Simulation summary

reaction Rh(hfac)(CO)2* → Rh(CO)2* + hfac* on Rh(111) precovered with 7.6 O per nm², 1.57 nm² cell, hfac: hexafluoroacetylacetonate
functional: harmonic transition-state theory on rev-vdW-DF2
remark: this method missed its lab check on clean surfaces' barriers; the layer rearranges into a higher form than its reference, and a lower one may exist; the layer has a lower arrangement that the search missed; the barrier may be too high, as the path starts above the reactants' lowest state; the search may have missed a lower arrangement of the layer; may be too fast, as any rise to the separated fragments isn't counted
log₁₀ of the forward rate constant kf (s⁻¹) at 200 °C: -13.8
log₁₀ of the forward rate constant kf (s⁻¹) at 300 °C: -9.1
log₁₀ of the forward rate constant kf (s⁻¹) at 400 °C: -5.8

cleavage of adsorbed Ta(CH3O)4N into adsorbed Ta(CH3O)4 and one N adatom on the N-terminated (10-11) face of epsilon-TaN
functional: harmonic transition-state theory on RPBE//rev-vdW-DF2
remark: the saddle has no imaginary mode on a rigid slab; the barrier may be too low, as DFT didn't follow the whole path
log₁₀ of the forward rate constant kf (s⁻¹) at 200 °C: 2.4
log₁₀ of the forward rate constant kf (s⁻¹) at 300 °C: 4.2
log₁₀ of the forward rate constant kf (s⁻¹) at 400 °C: 5.5
log10 of the reverse rate constant in s⁻¹ at 300 °C, per site at unit coverages: 4.0

reaction Al(CH3CH(CH2)CH3)I2* → Al(CH3CH(CH2)CH3)I* + I* on Al/Cu-terminated θ-CuAl2(101)
functional: harmonic transition-state theory on r²SCAN+rVV10//rev-vdW-DF2
remark: the same calculation in rev-vdW-DF2 missed its lab check on barriers
log₁₀ of the forward rate constant kf (s⁻¹) at 200 °C: 12.3
log₁₀ of the forward rate constant kf (s⁻¹) at 300 °C: 12.3
log₁₀ of the forward rate constant kf (s⁻¹) at 400 °C: 12.3
log10 of the reverse rate constant in s⁻¹ at 300 °C, per site at unit coverages: 11.4
log₁₀ of the surface reaction probability per collision from the gas phase at 300 °C: 0.0

elementary step SiBr2Cl2* → SiBrCl2* + Br* on the Si-terminated ZrSi2(021) surface, axes c < a < b
functional: harmonic transition-state theory on RPBE//rev-vdW-DF2
remark: DFT didn't follow the whole path; the reactant is unbound in this method, so this means little
log₁₀ of the forward rate constant kf (s⁻¹) at 200 °C: 6.8
log₁₀ of the forward rate constant kf (s⁻¹) at 300 °C: 7.8
log₁₀ of the forward rate constant kf (s⁻¹) at 400 °C: 8.5

MoF* dissociation to Mo* + F* on Si-precovered (14.8 nm⁻²) Si-terminated Mo3Si(110), 1.35 nm² cell
functional: harmonic transition-state theory on RPBE//rev-vdW-DF2
remark: the surface itself rearranges; the layer has a lower arrangement that the search missed; the barrier may be too high, as the path starts above the reactants' lowest state; the saddle has no imaginary mode on a rigid slab; a lower path, on which other bonds change too, may exist
log₁₀ of the forward rate constant kf (s⁻¹) at 200 °C: 1.7
log₁₀ of the forward rate constant kf (s⁻¹) at 300 °C: 3.5
log₁₀ of the forward rate constant kf (s⁻¹) at 400 °C: 4.8

the reaction Ru(cymene)(chd)* → Ru(cymene)* + chd* on Ru(10-15) precovered with 5.9 O per nm², 1.69 nm² cell, chd: 1,3-cyclohexadiene, cymene: p-cymene
functional: harmonic transition-state theory on rev-vdW-DF2
remark: this method missed its lab check on clean surfaces' barriers; the layer rearranges into a higher form than its reference, and a lower one may exist; an adsorbate's ring lies on the surface, and has nearly left its metal; an adsorbed state may be short-lived; it may split as it lands; the barrier may be far too high, as the path may not begin at the reactant's lowest pose; the search may have missed a lower arrangement of the layer; may be too fast, as any rise to the separated fragments isn't counted
log₁₀ of the forward rate constant kf (s⁻¹) at 200 °C: 5.8
log₁₀ of the forward rate constant kf (s⁻¹) at 300 °C: 7.2
log₁₀ of the forward rate constant kf (s⁻¹) at 400 °C: 8.1

surface reaction MoOCl4_ad → MoCl4_ad + O_ad on Si-terminated MoSi2(112) (tetragonal phase) in the presence of 5.6 coadsorbed I per nm², 1.24 nm² cell
functional: harmonic transition-state theory on rev-vdW-DF2
remark: this method missed its lab check on clean surfaces' barriers; the surface itself rearranges; the layer rearranges into a higher form than its reference, and a lower one may exist; the barrier may be too high, as the path starts above the reactants' lowest state; the search may have missed a lower arrangement of the layer; may be too fast, as any rise to the separated fragments isn't counted
log₁₀ of the forward rate constant kf (s⁻¹) at 200 °C: -4.8
log₁₀ of the forward rate constant kf (s⁻¹) at 300 °C: -1.9
log₁₀ of the forward rate constant kf (s⁻¹) at 400 °C: 0.2

reaction AlH3(N(CH3)3)* → AlH3* + N(CH3)3* on Al/Ir-terminated IrAl(110) precovered with 9.8 F per nm², 1.02 nm² cell
functional: harmonic transition-state theory on r²SCAN+rVV10//rev-vdW-DF2
remark: the same calculation in rev-vdW-DF2 missed its lab check on clean surfaces' barriers; the surface itself rearranges; a bond is so stretched that an adsorbate may be little more than its pieces; the layer rearranges into a lower form than its reference; it may split as it lands; the layer has a lower arrangement that the search missed; counts from the reactant's rearranged layer; the search may have missed a lower arrangement of the layer; may include a further rebuilding of the surface; no saddle was found on the path; may be too fast, as any rise to the separated fragments isn't counted
log₁₀ of the forward rate constant kf (s⁻¹) at 200 °C: 4.4
log₁₀ of the forward rate constant kf (s⁻¹) at 300 °C: 6.4
log₁₀ of the forward rate constant kf (s⁻¹) at 400 °C: 7.9

the reaction H2* → 2 H* on Al-terminated Ni2Al3(10-11)
functional: harmonic transition-state theory on r²SCAN+rVV10//rev-vdW-DF2
remark: the same calculation in rev-vdW-DF2 missed its lab check on barriers
log₁₀ of the forward rate constant kf (s⁻¹) at 200 °C: 7.9
log₁₀ of the forward rate constant kf (s⁻¹) at 300 °C: 8.2
log₁₀ of the forward rate constant kf (s⁻¹) at 400 °C: 8.4
log10 of the reverse rate constant in s⁻¹ at 300 °C, per site at unit coverages: 3.0
log₁₀ of the surface reaction probability per collision from the gas phase at 300 °C: -3.2

Rh(CH2CHCH2)(CO)2* dissociation to Rh(CH2CHCH)(CO)2* + H* on the Si-terminated (011) surface of MnP-type RhSi, axes ordered b < a < c, with a precoverage of 12.6 Si per nm², 1.58 nm² cell
functional: harmonic transition-state theory on RPBE//rev-vdW-DF2
remark: an adsorbed state may be short-lived; the surface itself rearranges; the search may have missed a lower arrangement of the layer; may be too fast, as any rise to the separated fragments isn't counted
log₁₀ of the forward rate constant kf (s⁻¹) at 200 °C: -0.4
log₁₀ of the forward rate constant kf (s⁻¹) at 300 °C: 1.9
log₁₀ of the forward rate constant kf (s⁻¹) at 400 °C: 3.6

cyclo[CH(SiI)CHCHCHCH](a) → Cp(a) + SiI(a) step on a Mo5Si3(110) slab with Si termination
functional: harmonic transition-state theory on rev-vdW-DF2
remark: this method missed its lab check on barriers; a bond is so stretched that an adsorbate may be little more than its pieces; the barrier may be far too high, as the path may not begin at the reactant's lowest pose
log₁₀ of the forward rate constant kf (s⁻¹) at 200 °C: 5.5
log₁₀ of the forward rate constant kf (s⁻¹) at 300 °C: 7.0
log₁₀ of the forward rate constant kf (s⁻¹) at 400 °C: 8.0

reaction Zr(C2H5)Cp2Cl* → ZrCp2Cl* + C2H5* on Al-terminated D023-ZrAl3(110)
functional: harmonic transition-state theory on optB88-vdW//rev-vdW-DF2
remark: the same calculation in rev-vdW-DF2 missed its lab check on barriers
log₁₀ of the forward rate constant kf (s⁻¹) at 200 °C: 8.7
log₁₀ of the forward rate constant kf (s⁻¹) at 300 °C: 9.3
log₁₀ of the forward rate constant kf (s⁻¹) at 400 °C: 9.8
log10 of the reverse rate constant in s⁻¹ at 300 °C, per site at unit coverages: 2.6

reaction Al(Me-amd)(C2H5)2* → Al(C2H5)2* + Me-amd* on Al/Cu-terminated η2-CuAl(001) (axes b < c < a), Me-amd: N,N'-dimethylacetamidinate
functional: harmonic transition-state theory on r²SCAN+rVV10//rev-vdW-DF2
remark: the same calculation in rev-vdW-DF2 missed its lab check on barriers
log₁₀ of the forward rate constant kf (s⁻¹) at 200 °C: 11.8
log₁₀ of the forward rate constant kf (s⁻¹) at 300 °C: 12.1
log₁₀ of the forward rate constant kf (s⁻¹) at 400 °C: 12.3
log10 of the reverse rate constant in s⁻¹ at 300 °C, per site at unit coverages: 7.5
log₁₀ of the surface reaction probability per collision from the gas phase at 300 °C: 0.0

the reaction N2H4* → 2 NH2* on Ir(111) precovered with 2.5 Me-amd per nm², 1.61 nm² cell, Me-amd: N,N'-dimethylacetamidinate
functional: harmonic transition-state theory on rev-vdW-DF2
remark: this method missed its lab check on clean surfaces' barriers
log₁₀ of the forward rate constant kf (s⁻¹) at 200 °C: 9.0
log₁₀ of the forward rate constant kf (s⁻¹) at 300 °C: 9.6
log₁₀ of the forward rate constant kf (s⁻¹) at 400 °C: 10.0
log10 of the reverse rate constant in s⁻¹ at 300 °C, per site at unit coverages: 1.1

Si3H8* → SiH3SiH2* + SiH3* on Cl-precovered, Si-terminated NiSi2(111) (8.7 Cl/nm²), 1.15 nm² cell
functional: harmonic transition-state theory on optB88-vdW//rev-vdW-DF2
remark: the same calculation in rev-vdW-DF2 missed its lab check on clean surfaces' barriers; the surface itself rearranges; no saddle, and the path may rise further
log₁₀ of the forward rate constant kf (s⁻¹) at 200 °C: -15.0
log₁₀ of the forward rate constant kf (s⁻¹) at 300 °C: -9.9
log₁₀ of the forward rate constant kf (s⁻¹) at 400 °C: -6.4
log10(reaction probability per collision from the gas) at 300 °C, site blocking by the layer ignored: -22.0

surface reaction Si2H6_ads → SiH3SiH2_ads + H_ads on NiSi(010) terminated by both Ni and Si atoms (axis convention b < a < c)
functional: harmonic transition-state theory on RPBE//rev-vdW-DF2
remark: an adsorbate has partly split; further bonds break past the saddle
log₁₀ of the forward rate constant kf (s⁻¹) at 200 °C: 11.0
log₁₀ of the forward rate constant kf (s⁻¹) at 300 °C: 11.4
log₁₀ of the forward rate constant kf (s⁻¹) at 400 °C: 11.8